## Bi₆O₈S (space group R-3)
LAK results
electron band mass: 0.49 m₀

## Al₄Ga₂P₃Sb₃ (space group P-4m2), -1.2% biaxial strain in the (001) plane
HSE results
remark: doubtful
electron band mass: 0.19 m₀

## AlRb₃F₆ (space group I4/mmm)
GGA-PBEsol results
electron band mass: 0.51 m₀

## Sr₃BaSeTe₃ (space group Amm2), +2% biaxial strain in the (010) plane
GLLB-SC results
remark: doubtful
electron band mass: 0.40 m₀

## SnPb₂SrTe₄ (space group P4/mmm), +0.75% shear strain between [110] and [001]
r²SCAN results
electron band mass: 0.15 m₀

## BiRh₄P₃S₄ (space group P1), P1 order with 42% unlike pairs
r²SCAN results
electron band mass: 1.35 m₀

## alpha-O, at 1.5 GPa
HISS results
electron band mass: 1.60 m₀

## C₆N₆O₃ (space group P2₁), +0.75% biaxial strain in the (001) plane
r2SCAN+rVV10 results
remark: doubtful: the cell may not be fully relaxed
electron band mass: 2.53 m₀

## HfAl₂SrO₆ (space group R32)
mBJ results
electron band mass: 0.81 m₀

## CuC2N3 (space group Pnma), at 12 GPa
GGA-PBEsol results
electron band mass: 0.69 m₀

## C₄H₂₀B₄Cl₂N₂O₆ (space group P-1), at 3 GPa
HISS+SOC results
remark: doubtful
electron band mass: 7.68 m₀

## Cu₂La₂Ba₂Se₃S₃ (space group Pm)
GGA-PBEsol results
electron band mass: 0.60 m₀

## RuTiO₃ (space group R3c)
r²SCAN results
electron band mass: 1.44 m₀

## Li₂CdSiTe₄ (space group I-42m)
r²SCAN results
remark: doubtful
electron band mass: 0.26 m₀

## rhombohedral AlLaO₃ (space group R-3c), +4.5% shear strain between [0001] and [11-20]
r²SCAN results
electron band mass: 0.60 m₀

## orthorhombic BaSi₂, +3.6% biaxial strain in the (100) plane
GGA-PBEsol results
remark: doubtful
electron band mass: 0.37 m₀

## MoS3 (space group P63)
r²SCAN results
remark: doubtful
electron band mass: 0.78 m₀

## K₆AsBi (space group P-6m2)
SCAN+rVV10 results
electron band mass: 0.11 m₀

## C₆H₆S₆ (space group P2₁/c), at 1.5 GPa
HISS results
electron band mass: 1.29 m₀

## C9H11ClN2O (space group P-1)
HISS results
remark: doubtful
electron band mass: 4.25 m₀

## PbH4 (space group I-43m)
GLLB-SC results
electron band mass: 4.30 m₀

## AgSnCl3 (space group P1)
GGA-PBEsol results
electron band mass: 1.00 m₀

## Ge₂SnSSe₅ (space group Cm)
r2SCAN+D3(BJ) results
remark: doubtful
electron band mass: 0.32 m₀

## α-N (space group Pa-3), at 0.5 GPa
rev-vdW-DF2 results
remark: doubtful: the pseudopotential, basis or grid may have caused an error
electron band mass: 1.62 m₀

## Mg4Sn3GeAs8 (space group P1), +1% uniaxial strain along [001]
GGA-PBEsol results
electron band mass: 0.06 m₀

## AuRb₂Cs₃SbAs (space group R3m)
GGA-PBEsol results
electron band mass: 0.20 m₀

## AgAuCl4 (space group C2/m)
rev-vdW-DF2 results
remark: doubtful
electron band mass: 1.33 m₀

## Zn₂KF₅ (space group Immm)
r²SCAN results
electron band mass: 0.49 m₀

## Al₂GaAs₃ (space group P3m1), +3.6% biaxial strain in the (0001) plane, other dimensions held
GGA-PBEsol results
electron band mass: 0.05 m₀

## Mg₂SrSb₂O₈ (space group P-3), on the lattice of SrMg2P2O8
AM05 results
electron band mass: 0.47 m₀

## thoreaulite (SnTa₂O₆), -4.5% biaxial strain in the (010) plane, other dimensions held
r²SCAN results
remark: doubtful
electron band mass: 1.65 m₀

## ZnTe (space group P6₄22), -1% biaxial strain in the (10-10) plane
r²SCAN results
electron band mass: 0.09 m₀
lab value: unstrained ZnTe (cubic, F-43m): electron mass 0.122 m_e